DFT results

bare (100)-oriented silicon surface with asymmetric dimers in a primitive (2×2) pattern, surface Si atom (bonded to 3 Si, and to O of the adsorbate; 0.4 Å below the adsorbate-free surface's top heavy atom) beside intact adsorbed Si(OEt)4, coverage 0.85 per nm²
functional: HSE06 ΔSCF on r²SCAN+rVV10 geometries
remark: its lab check passed, but had no case like this; at best metastable, as a reacted form is lower
Si 2p3/2 XPS binding energy referred to the vacuum level of the surface before adsorption and calibrated to a single measured peak: 105.37 eV
silicon 2p3/2 core-electron binding energy shift (ΔCEBE) from the same level in the substrate: 1.08 eV

α-cristobalite SiO2(101) with 4.9 single silanols per nm², surface Si atom (bonded to 3 O, and to Si of the adsorbate; 1.7 Å below the adsorbate-free surface's top heavy atom) beside reacted SiF2 (turned into F2HOSi (with OH from the slab, on Si)), coverage 0.61 per nm²
functional: r²SCAN ΔSCF on r²SCAN+rVV10 geometries
remark: its lab check passed, but had no case like this; other products may be lower
Si 2p3/2 XPS binding energy referred to the vacuum level of the surface before adsorption and calibrated to a single measured peak: 108.06 eV
silicon 2p3/2 core-electron binding energy shift (ΔCEBE) from the same level in the substrate: -0.58 eV
initial-state contribution to the substrate-referenced silicon 2p3/2 binding-energy shift: -0.25 eV
final-state relaxation term in BE(Si 2p3/2) − BE(substrate Si 2p3/2): -0.33 eV